Calculated properties

According to HSE06 on r²SCAN geometries, the 24 Ga atoms in InGaZnO4 in the amorphous phase (non-defective cell, melt-quench realization 8) (remark: such values missed their lab check; a learned potential made the glass) has an average absolute nuclear quadrupole coupling constant C_Q of ⁷¹Ga across all sites of 17.7 MHz, an average magnitude of C_Q(⁷¹Ga) for the 19 Ga atoms bonded to 4 O of 16.9 MHz and an average magnitude of C_Q(⁷¹Ga) for the 5 Ga atoms bonded to 5 O of 20.9 MHz.